Crystal & Space group & Case & Method & Remark & Total magnetization for charge state q = -1 [μ_B] \\
\hline
monoclinic HfO2 & P2_1/c, no. 14 & Ca–La complex (Ca_Hf–La_Hf) & HSE06 & the host may rearrange around Ca_Hf–La_Hf(-1) & 0 \\